{"formula": "B1 TlCl", "case": "carriers: electrons", "xc": "PBEsol, with the gap widened to HSE06's", "electronic part of the relative permittivity after widening the bandgap to that of HSE06": 4.1, "static relative permittivity ε_r with the bandgap opened to match HSE06": 20.1}
{"formula": "ordered Sr0.5Ca0.5TiO3", "sg": "Pmn2_1, no. 31", "xc": "G0W0 with spin-orbit coupling", "theoretical E_g [eV]": 4.07}
{"formula": "UO2F2", "sg": "R-3m", "xc": "an independent-particle absorption spectrum (r²SCAN+rVV10, shifted to HSE06's gap)", "Δn at 589 nm": 0.310, "index of refraction at 589 nm": 1.70, "theoretical absorption onset offset E_onset − E_g [eV]": 0.43}
{"formula": "TiS3", "sg": "P2_1/m, no. 11", "xc": "r²SCAN+rVV10", "ρ [g cm⁻³]": 3.22, "E_compound − E_competing phases [meV atom⁻¹]": -25, "cohesive energy per atom [eV/atom]": 4.70, "measured": "density 3.25 g/cm³ (x-ray)"}
{"formula": "BaSc2Te4", "sg": "Pnma", "xc": "r²SCAN+rVV10", "dimensionless Fröhlich parameter α (electrons)": 0.90, "Fröhlich polaron binding energy for electrons [meV]": 23.3, "Fröhlich coupling constant for holes": 0.87, "E_b of the large hole polaron [meV]": 23.0, "mean longitudinal optical phonon energy ħω_LO [meV]": 26, "static dielectric constant ε_0 in the Fröhlich polaron model": 18.1}
{"formula": "Al6B19O30N5", "sg": "R3m, no. 160", "xc": "HSE06", "theoretical E_g [eV]": 8.73}
{"formula": "MgRh2As", "sg": "Fm-3m, no. 225", "xc": "r2SCAN", "ΔE_f [eV/atom]": -0.43}
{"formula": "LiSn4Se8", "sg": "F-43m", "xc": "r2SCAN", "coherence length ξ of the defect-free superconductor calculated with the r2SCAN functional [nm]": 883, "intrinsic London penetration depth calculated with r²SCAN [nm]": 90, "r2SCAN product λ⟨ω²⟩ of EPC constant and mean square phonon frequency [meV²]": 98, "Allen-Dynes logarithmic average frequency ω_ln calculated with the r2SCAN functional [meV]": 12.4}
{"formula": "Bi2CdGeO6", "sg": "Cc", "xc": "HSE06", "atomic volume [Å3/atom]": 15.5}
{"formula": "BaSb2S4", "sg": "P2_1, no. 4", "xc": "r²SCAN, static, by perturbation theory", "static powder d_eff [pm/V]": 38.31, "maximum static SHG coefficient for parallel polarizations [pm/V]": 84.65}
{"formula": "C3N", "sg": "P6/mmm, no. 191", "xc": "r2SCAN", "atomic volume [Å3/atom]": 9.0}
{"formula": "Pb2ThSi2O8", "sg": "C2/m, no. 12", "xc": "r²SCAN+rVV10", "atomic volume [Å3/atom]": 13.7}
{"formula": "TiGe2SiO8", "sg": "C2, no. 5", "xc": "r²SCAN+rVV10", "ΔE_f [eV/atom]": -2.43}
{"formula": "PdPtSn2", "sg": "P-3m1, no. 164", "xc": "r2SCAN", "atomic volume [Å3/atom]": 20.2}
{"formula": "MgRuSb", "sg": "P4/nmm", "xc": "r²SCAN, Reuss's bound at 300 K", "Reuss bulk modulus K_R at 300 K (r2SCAN) [GPa]": 92.2}
{"formula": "NaBa4Nb3O12", "sg": "R3m", "xc": "HSE06", "theoretical E_g [eV]": 4.88}